First-principles data

Task: estimate the OFR2 result for a (001) surface slab of Pd₄Au₃ (approximately 10 Å thick, {110} in cubic notation, with platinum replacing the outermost palladium).
Answer: work function 5.17 eV

Task: estimate the HSEsol result for RbMoBr6 (R-3m).
Answer: calculated band gap 0.95 eV

Task: estimate the HSE06 result for orthorhombic Co₂AuSn (Pmmm) (+1% biaxial strain in the (100) plane, {110} in the parent tetragonal cell) (remark: doubtful: it relaxed to a cell whose proportions differ from the given one's by over 8%).
Answer: density of states N(E) averaged over approximately E_F ± 0.4 eV 0.259 states/eV per atom, electron spin polarization in an energy window around E_F -10.39 % and highest spin magnetic moment among all atomic sites 2.030 μ_B

Q: What does OFR2 give for neutral antisite Sb on the In sublattice (Sb(In)) in trigonal Au₂AgInSb (P3m1) (30-site supercell, all Δμ = 0 relative to the elemental phases) (remark: doubtful: it includes the strain energy of another functional's geometry)?
A: The E_f is 0.53 eV.

Task: estimate the PBEsol result for a tetragonal LaYInGa(110) slab (P4mm) (13.0 Å thick).
Answer: work function 3.42 eV

Task: estimate the v2-sregTM result for the (11-20) surface of Rb2MgFeH6 (P-3m1) (9.0 Å film).
Answer: electron affinity 2.04 eV

Task: estimate the PBEsol result for orthorhombic TaNbFe₂B₂ (Amm2).
Answer: density of states N(E) averaged over approximately E_F ± 0.4 eV 0.418 states/eV per atom, electron spin polarization in an energy window around E_F -9.48 % and highest spin magnetic moment among all atomic sites 2.135 μ_B

Q: What does r2SCAN give for a tetragonal MgY₂Sc(110) slab (P4/mmm) (5.0 Å thick)?
A: The γ_surf is 0.97 J m-2.